Simulation summary

compound & space group & system & method & remark & result \\
\hline
AsNi$_2$ (111) & Fm$\bar{3}$m, cubic & 6.2 Å thin film & BLYP & - & workfunction 4.17 eV \\
stibnite Sb2S3 & Pnma & Cr substituting for Sb (3-fold site), 1 in 16 & r2SCAN+rVV10 & - & a-axis length 11.64 Å; b-axis lattice constant 3.823 Å; lattice constant c 10.89 Å; mean distance between the dopant and its 3 nearest neighbours 2.409 Å; change in average atomic volume -1.839 % \\
TaNbPd12Zn2 & I4/mmm & - & r2SCAN+SOC & doubtful: it includes the strain energy of another functional's geometry & E$_f$ -0.47 eV per atom \\
Ti6NiAs2 & - & (10-10) film, about 12 Å thick (on the ordered crystal's own axes) & r²SCAN & - & density of electronic states g(E) within roughly 0.2 eV on either side of the Fermi level 0.773 states/eV per atom; spin polarisation near the Fermi level 12.12 %; largest atomic spin magnetic moment 0.863 Bohr magnetons \\
Cd4Hg3ZnS8 & Pm & - & r²SCAN & - & a-axis length 10.10 Å; b-axis lattice constant 4.115 Å; lattice constant c 10.11 Å \\
Ti6TaMoCu4 & I4/mmm & - & PET-OMat-S (machine-learned potential) & - & highest phonon frequency at q = 0 for the cell used in the calculation 249.0 cm-1 \\
C11b AlCr$_2$ & I4/mmm, tetragonal & Lu dopant on a Cr site (Lu$_{\mathrm{Cr}}$), 1 out of 18 & GGA-PBEsol & - & energy of substitution 2.53 eV \\
InSb-IV & Cmcm & Si substituting for In (site 1 of 2), 1 in 12 & r²SCAN & doubtful & energy of substitution 1.14 eV \\
In2AlN3 & P-3m1 & (11-20) surface, 4.7 Å film & r2SCAN+D4 & - & workfunction 4.55 eV \\
Ag$_3$Au$_5$In$_6$Sn$_2$ & Pmm2, orthorhombic & neutral antisite Au on the In sublattice (Au$_{\mathrm{In}}$) (site 4 of 4), pure-element reservoirs, 32-atom supercell & LDA & doubtful: it includes the strain energy of another functional's geometry & defect formation enthalpy ΔH$_f$ 0.90 eV \\
AlAs$_4$In$_5$Sb$_2$ & P1, triclinic & - & LDA & doubtful: the k-points may have missed a band edge, or a crossing of bands & calculated occupied-unoccupied gap 0.136 eV \\
GeSiO4 & I41md & neutral O vacancy (next to 2 Ge and 1 Si), 48-atom cell, from the pure elements & MACE-MPA-0 (machine-learned potential) & - & defect formation enthalpy ΔH$_f$ 5.01 eV \\
Hf$_3$N$_6$NbTa$_2$ & P3m1, trigonal & neutral missing Nb atom (v$_{\mathrm{Nb}}$), pure-element reservoirs, 48-atom supercell & PET-MAD-S 1.6 (machine-learned potential) & - & defect formation enthalpy ΔH$_f$ 3.17 eV \\
Ag$_7$Au$_2$Ga$_2$ (010) & C2/m, monoclinic & 8.0 Å thin film & HSE06 & - & calculated band-gap energy 0.00 eV \\
NiAs-type scandium monotelluride (11$\bar{2}$0) & - & 18.2 Å thin film & GGA-PBEsol & - & density of electronic states g(E) within roughly 0.2 eV on either side of the Fermi level 0.798 states/eV per atom \\
CaHg$_2$MgS$_7$Zn$_3$ & Cm, monoclinic & - & GGA-PBEsol & - & volume per atom 22.7 Å3/atom \\